Computed values

crystal	space group	case	functional	remark	magnetic moment per atom [μB/atom]
hexagonal Co3Ge2	P-6m2	(11-20) surface plane, slab thickness = 7.9 Å	r2SCAN meta-GGA	-	0.80
MgCr2O4	Fd-3m	-	DFT (PBE)	not the ground state	0.86